Within GFN1-xTB (tight binding), AlAs5Ga4 (#82) (remark: without LO-TO splitting) is found to have a highest zone-center phonon frequency of 317 cm⁻¹.
Within PBEsol, KNaNb2O6 (#6) (ε_biax = -0.75% in the (001) plane) is found to have a static dielectric constant of 77. When unstrained K0.5Na0.5NbO3 (alloy, orthorhombic perovskite, Amm2) is measured, the static permittivity is 400 (ceramic, 298 K, at 1 kHz, 92% dense).
Within PBEsol, Pd2W (#71) is found to have a transverse speed of sound in a polycrystal of 2.851 km/s and an elastic Debye temperature of 388.2 K.
Ag2S2Se2SnZn (#42) was studied in HSE12, where its computed smallest direct gap equals 1.224 eV and its hole mass (harmonic mean over directions) equals 0.351 m_e.
Within rVV10, Pb2CdSn3S6 (C2/m) is found to have a computed smallest direct gap of 0.341 eV.
Within HSE06, Ag2HgGeS4 (I-42m) (-3% biaxial strain in the (001) plane, other dimensions held) is found to have a computed band gap of 1.4 eV.
Cu2Hg2In2TeS5 (P1) was studied in PET-OMAD-S (machine-learned potential), where its lowest optical phonon at the zone centre (negative if imaginary) equals 27.79 cm⁻¹.
Mg3NbO8Sb (#160) was studied in OFR2, where its formation energy equals -2.4 eV per atom.
Pb4GeSn3 (Cm) was studied in HSE06, where its computed band gap equals 0.0 eV.
Within r2SCAN+rVV10, CoO6Sr3 (#12) (with the lattice vectors of Ba3CoO6) is found to have a density of states within about 0.2 eV of the Fermi level of 0.490 states/eV per atom, a spin polarisation near the Fermi level of -99.77 % and a largest spin moment on one atom of 1.720 μB.
CuAlSTe (Cc) (+3% biaxial strain in the (001) plane) was studied in HSE06, where its computed smallest direct gap equals 2.368 eV.
Within PBEsol, HfSi2Zr (#38) is found to have a density of states within about 0.2 eV of the Fermi level of 0.255 states/eV per atom, a mean Fermi velocity of 5.046 10⁵ m/s, a shear modulus (Hill average) of 97.91 GPa, a Young's modulus (Hill average) of 243.0 GPa, a Drude plasma energy (mean over directions) of 3.633 eV and a resistivity times mean free path, ρλ (mean over directions) of 23.80 10⁻¹⁶ Ω m².
Within PET-OMat-S (machine-learned potential), Al6Ba2CuPd (#166) (remark: without LO-TO splitting) is found to have a highest zone-center phonon frequency of 423 cm⁻¹.
Hg2MgSe2Te (#8) was studied in PET-OMat-S (machine-learned potential) (remark: without LO-TO splitting), where its highest zone-center phonon frequency equals 263 cm⁻¹.
Within r2SCAN+D3(BJ)-ATM, Cs2VOF5 (I4mm) is found to have a formation energy of -3.1 eV per atom.
AsLi12Sb3 (#221) was studied in LDA (remark: doubtful: it includes the strain energy of another functional's geometry), where its formation energy equals -0.7 eV per atom.